Computed values

[rev-vdW-DF2] (101)-oriented alpha-cristobalite SiO2 with 4.9 Q3 Si-OH surface sites per nm², band of the bend of OH bonded to Si (mixed with the motion of the slab's own bonds; Si-O stretch of OH bonded to Si; 2 modes per cell) at the reacting site before the step O-HfCl3* + H2O → O-HfCl2(OH)* + HCl (earlier: HfCl4 binds at O-H and loses Cl as HCl), 1.6 nm² surface cell (remark: not checked against measurements; less sure, as it couples to atoms that were held): absolute IR intensity A per cell (E-field perpendicular to the surface) = 130 km/mol